Calculated properties

At the GAM level, BaPdSe in Cmcm shows a mean atomic volume of 28.0 Å³ per atom.
At the optPBE-vdW level, W3Ru in Immm shows a mean atomic volume of 15.8 Å³ per atom.
At the r2SCAN-L level, Pt₃Cd in No. 65 shows a mean atomic volume of 16.5 Å³ per atom.
According to DFT (LDA), Cd₄Zn₂STe₅ in No. 156 has a mean atomic volume of 29.9 Å³ per atom.
At the PET-OMAD-S (machine-learned potential) level, Ca₂MgIn₃Zn₄ in No. 21 shows a mean atomic volume of 21.6 Å³ per atom.
According to DFT-PBEsol, ordered Mg₀.₄Cd₀.₄Hg₀.₂Te in No. 160 has a mean atomic volume of 34.0 Å³ per atom.
According to SevenNet-0 (machine-learned potential), LaAuSe₂ in No. 12 has a mean atomic volume of 31.0 Å³ per atom.
According to HISS, LaAl₃ in No. 221 has a mean atomic volume of 21.7 Å³ per atom.